Computed values

Formula; Space group; Case; Theory; Remark; Result
Ag2LiSbS4; I-4, No. 82; neutral S vacancy defect, 32-atom supercell, elemental reference states; AM05; doubtful: it includes the strain energy of another functional's geometry; ΔE_f 0.6 eV
AlPtW; I-4m2, No. 119; neutral C interstitial, periodic cell with 24 atoms; PBEsol; -; near-Fermi-level density of states (DOS, window half-width ≈ 0.4 eV) 0.518 states/eV per atom
Ru3WGe4; R3, No. 146; neutral W vacancy defect, periodic cell with 32 atoms; HSE06; -; near-Fermi-level density of states (DOS, window half-width ≈ 0.4 eV) 0.403 states/eV per atom
Al8W3; C2/m, No. 12; (100) slab, 4.5 Å slab; r2SCAN; -; near-Fermi-level density of states (DOS, window half-width ≈ 0.2 eV) 0.523 states/eV per atom
GaSrSiH; P3m1, No. 156; -; PBE0; -; "calculated maximum bandgap in the neighbourhood of the Fermi energy 1.628 eV; calculated gap between the highest occupied and lowest unoccupied levels 1.628 eV"
Bi2O2BrI; -; neutral antisite Bi on the I sublattice in a sheet, 24-atom supercell, elemental reference states; LDA; doubtful: it includes the strain energy of another functional's geometry; ΔE_f 3.6 eV
Zr2Ta2WC5; C2/m; (100) surface, 4.6 Å film; HSE06; -; near-Fermi-level density of states (DOS, window half-width ≈ 0.2 eV) 0.365 states/eV per atom
UAsS; I4/mmm, No. 139; neutral As vacancy defect, periodic cell with 30 atoms; rVV10; doubtful; total spin moment m_s of the cell 21.35 μ_B
MoTiGe4; -; (110) film, around 8 Å in thickness, indices relative to the ordered structure's axes; LDA; -; near-Fermi-level density of states (DOS, window half-width ≈ 0.2 eV) 0.587 states/eV per atom
Al2Cu4Zr3; C2/m, No. 12; -; r2SCAN; -; average volume per atom 16 Å^3/atom
CuSrGe; P-6m2, No. 187; Fe-for-Cu substitution, 1-in-8 replacement; PBEsol; doubtful; near-Fermi-level density of states (DOS, window half-width ≈ 0.4 eV) 0.594 states/eV per atom
Y3Cu4Si2; C2/m; (001) surface, 23.0 Å film; GAM; doubtful: it includes the strain energy of another functional's geometry; E_surf 0.7 J m⁻²
Co2CdF6; P-31m, No. 162; (10-10) slab, 4.5 Å slab; r2SCAN; -; maximum local spin moment 2.551 μ_B
Co4Fe; R-3m, No. 166; (0001) slab, 12.0 Å slab; r2SCAN; -; work function 4.3 eV
NbMo2Pt; Ama2; -; MACE-MPA-0 (machine-learned potential); without LO-TO splitting; highest-frequency Γ mode without LO–TO splitting 190 cm-1
Ge2BiSb3Te8; Cm, No. 8; neutral Te vacancy defect (site 7 of 8), periodic cell with 42 atoms; rVV10; -; "calculated maximum bandgap in the neighbourhood of the Fermi energy 0.327 eV; calculated gap between the highest occupied and lowest unoccupied levels 0.327 eV"
Y3Si2; P4/mbm, No. 127; neutral He interstitial, in the yttrium-rich limit, using a cell of 30 atoms; mBEEF; doubtful: it includes the strain energy of another functional's geometry; ΔE_f 1.9 eV
cubic ZrBaO3; Pm-3m, No. 221; Ir-for-Zr substitution, 1-in-8 replacement; r2SCAN+rVV10; -; ΔE_sub 9.1 eV
In2Pd12ZrHf; I4/mmm, No. 139; -; r2SCAN; -; average volume per atom 16 Å^3/atom
InSbS; Cm; sheet, 1 layer; LDA; doubtful; ionization potential 6.6 eV
Cd3Se2Te; P31m, No. 157; Sb-for-Cd substitution (next to 4 Se), 1-in-18 replacement; HSE06; doubtful; calculated maximum bandgap in the neighbourhood of the Fermi energy 0.740 eV
ZnIr2Zr; Fm-3m, No. 225; (110) slab, 6.6 Å slab; r2SCAN+SOC; -; work function 4.5 eV
Al6AgNiPt2; P3m1, No. 156; -; PBEsol; without LO-TO splitting; highest-frequency Γ mode without LO–TO splitting 383 cm-1
SnGeO3; R-3, No. 148; -; LDA; -; calculated minimum vertical band gap 2.951 eV